Computed values

MgFeSn (P4/nmm) (spins up-up-down-down) was studied in DFT-PBEsol, where its net magnetic moment μ equals 0.00 μ_B/atom.

Ni2SiO4 (Fd-3m) (+3% biaxial strain in the (001) plane) was studied in TASK, where its net magnetic moment μ equals 0.57 μ_B/atom.

Experiment gives UGe2 (Cmmm) a saturation moment per atom of 0.493 μB (orthorhombic, ordered moment). UGe2 (#65) was studied in r²SCAN+SOC, where its net magnetic moment μ equals 0.65 μ_B/atom.

Mn2NiZnC (#123) (spins parallel) was studied in DFT-r2SCAN, where its net magnetic moment μ equals 1.32 μ_B/atom.

Within DFT-HSE06, CrAl (#221) is found to have a net magnetic moment μ of 0.00 μ_B/atom.

Ru6Cd5P (Immm) (at 5 GPa) was studied in DFT-r2SCAN, where its net magnetic moment μ equals 0.35 μ_B/atom.

Cu3Fe7Ni2Pd2 (P4mm) was studied in DFT-PBEsol, where its net magnetic moment μ equals 1.48 μ_B/atom.

orthorhombic CaVO3 (#62) (at 2 GPa) was studied in DFT-PBEsol, where its net magnetic moment μ equals 0.05 μ_B/atom.

Co3CuAl2 (#156) (at 3 GPa) was studied in DFT-PBEsol (remark: doubtful), where its net magnetic moment μ equals 0.58 μ_B/atom.

Within DFT-r2SCAN, Li2UTe3 (#12) is found to have a net magnetic moment μ of 0.33 μ_B/atom.

O (#136) (at 1.5 GPa) was studied in DFT (LDA), where its net magnetic moment μ equals 1.00 μ_B/atom.

Within TASK, MoFe2Pt (I-4m2) (remark: doubtful) is found to have a net magnetic moment μ of 0.98 μ_B/atom.

Within DFT-HSE06, BaMnS2O8 (#148) is found to have a net magnetic moment μ of 0.42 μ_B/atom.

Within r²SCAN+SOC, HfFeBC (#129) (+4.5% biaxial strain in the (001) plane) (remark: not the ground state) is found to have a net magnetic moment μ of 0.32 μ_B/atom.

Within DFT-r2SCAN, Fe4Pt3Pd2 (#12) is found to have a net magnetic moment μ of 1.60 μ_B/atom.

Pb2MnWO6 (#225) was studied in DFT-r2SCAN, where its net magnetic moment μ equals 0.50 μ_B/atom.

W4CoAl3 (Cm) was studied in DFT-r2SCAN, where its net magnetic moment μ equals 0.25 μ_B/atom.

Within HISS, Fe2Cr3O12 (#14) (remark: not the ground state) is found to have a net magnetic moment μ of 0.59 μ_B/atom.

Within MS-PBEl, MnAl (#123) (-2.25% uniaxial strain along [001], other dimensions held) is found to have a net magnetic moment μ of 1.23 μ_B/atom.

Within DFT-HSE06, MnSnS4 (#10) (spins ferromagnetic) is found to have a net magnetic moment μ of 0.50 μ_B/atom.

Within DFT-r2SCAN, Ta5WCo4 (#123) (on the lattice of Ta5WMo4) is found to have a net magnetic moment μ of 0.70 μ_B/atom.

Within GAM, FeRh2S4 (#2) (+2% uniaxial strain along [001]) is found to have a net magnetic moment μ of 0.00 μ_B/atom.

YNiO2 (#123) (on the lattice of LaNiO2) was studied in DFT-r2SCAN (remark: doubtful), where its net magnetic moment μ equals 0.24 μ_B/atom.

LuNi5 (P6/mmm) (+2% uniaxial strain along [0001]) was studied in DFT-r2SCAN, where its net magnetic moment μ equals 0.31 μ_B/atom.

Within DFT-HSE06, CrIrZn4 (#12) (remark: not the ground state) is found to have a net magnetic moment μ of 0.00 μ_B/atom.

Within DFT-PBEsol, Ta2MoPd9 (#123) (+3.6% biaxial strain in the (001) plane, other dimensions held) (remark: doubtful) is found to have a net magnetic moment μ of 0.34 μ_B/atom.

Within DFT-r2SCAN, Cd2Fe3Ge (#166) is found to have a net magnetic moment μ of 1.22 μ_B/atom.

FeCo2PtN (#123) (at 12 GPa) was studied in rMS-RPBEl, where its net magnetic moment μ equals 1.23 μ_B/atom.

Within EV93, BaInVF6 (#156) (spins parallel) is found to have a net magnetic moment μ of 0.22 μ_B/atom.

Within BLYP, Bi3RuMn2O9 (#12) is found to have a net magnetic moment μ of 0.59 μ_B/atom.

RbReO3Cl (P21/m) was studied in HSE12, where its net magnetic moment μ equals 0.16 μ_B/atom.

Within DFT-r2SCAN, Cr2Ru3Rh3Cd4 (#47) (remark: doubtful) is found to have a net magnetic moment μ of 0.36 μ_B/atom.